First-principles data

- amorphous SiO2 surface model (OH coverage = 4.1 nm⁻²), band of the Si-O stretch of O bonded to Hf and Si (mixed with the antisymmetric Hf-O stretch of O bonded to Hf and Si; the 3rd highest in wavenumber of 3 such; one mode per cell) at the reacting site after the step O-H* + (O)2HfCl2* → (O)3HfCl* + HCl (earlier: HfCl4 binds at O-H and loses Cl as HCl, then the grafted group loses Cl as HCl to another O-H), lateral cell size 1.5 nm²: r2SCAN+rVV10 (remark: such values missed their lab check in r2SCAN+rVV10; one small patch, and a learned potential made the glass; the product may have lower forms) harmonic wavenumber 928 cm-1, harmonic wavenumber with D in place of H 927 cm-1
- gaseous IF3, name: iodine trifluoride: ωB97X-D3(BJ) harmonic wavenumber (mode 1 of 6 in ascending order) 204 cm-1, harmonic wavenumber (mode 2 of 6 in ascending order) 204 cm-1, harmonic wavenumber (mode 3 of 6 in ascending order) 315 cm-1, harmonic wavenumber (mode 4 of 6 in ascending order) 579 cm-1, harmonic wavenumber (mode 5 of 6 in ascending order) 602 cm-1, harmonic wavenumber (mode 6 of 6 in ascending order) 686 cm-1
- aluminium nitride, As replacing N (As_N), q = +1, S = 1/2, no electron-phonon scattering, defect density 1e20 cm⁻³, orientational average: r2SCAN + T-matrix and Boltzmann transport (remark: this method missed its lab check on dopants that give free carriers; leaves out scattering by the defect's spin or reorientation) lattice thermal conductivity at 300 K (with only the defect's mass change) 166 W/(m K)
- bare (100) face of TiN, tetrakis(dimethylamido)zirconium adsorbed on a full inhibitor layer of acetylacetone (enol) (bound by Hacac → C5H7O2* + ½ H2; 3.4 per nm²), less one molecule per cell,, lateral cell area: 1.78 nm²: r2SCAN+rVV10 (remark: not checked against measurements) molecular adsorption energy (negative if bound) -0.78 eV